HISS gives a (001) thin film of YCoAl2 (about 14 Å thick) a calculated energy gap of 0.0 eV.